DFT results

| crystal | space group | system | method | result | observed |
|---|---|---|---|---|---|
| NbO | Pm-3m | - | DFT-r2SCAN | unit-cell edge length a 4.218 Å | a = 4.21 Å (X-ray diffraction) |
| ordered Ta0.75Nb0.25NBr | #156 | - | DFT (LDA) | heat of formation -0.93 eV atom⁻¹ | - |
| tin disulfide (SnS2) | #122 | (110) slab, slab thickness = 8.7 Å | PBE0@PBE | E_vac − E_CBM 4.40 eV | SnS2 (P-3m1): electron affinity 4.16 eV (single crystal, 300 K, slight surface contamination, possible band bending, XPS and IPES) |
| nevskite (BiSe) | P-3m1 | neutral Bi-on-Se antisite (site 3 of 3), 36-atom cell | PBE+D3(BJ) | mean outward NN displacement Δr around the defect 0.015 Å; maximum change in position of a host atom 0.123 Å | - |